Calculated properties

Compound  Symmetry  System  Method  Result  experiment
hexagonal C40 TiSi2 (0001)  -  8.7 Å thick film  LDA  E_vac − E_F 4.07 eV  TiSi2 (Fddd): work function = 3.95 eV
ScInS2  R-3m, #166  lead on the indium site, on 1 of 7 sublattice sites  rSCAN  total spin magnetic moment of the cell 1 μB; largest single-site spin moment (m_max) 0.320 μB  -